compound	symmetry	theory	magnetic moment [Bohr magnetons per atom]
Sc2BiSe	P63/mmc	r2SCAN+rVV10	0.00
AuBi2	Pa-3	r2SCANh	0.00